amorphous In-Ga oxide (In:Ga = 1:1), Ga atom (neighbours O at 1.89, 1.90, 1.92 and 2.05 Å; H at 1.71 Å; nearest metal Ga at 3.09 Å; 1.71 Å from the defect) at interstitial H (charge -1; as H on metal; nearest metals Ga at 1.7 Å, In at 2.0 Å, Ga at 3.3 Å, In at 3.3 Å and In at 3.4 Å) / HSE06 on r²SCAN geometries (remark: such values missed their lab check; a learned potential made the glass; usually not the lowest form at this charge) / nuclear quadrupole coupling constant C_Q of ⁷¹Ga: 18.1 MHz / electric field gradient asymmetry parameter: 0.67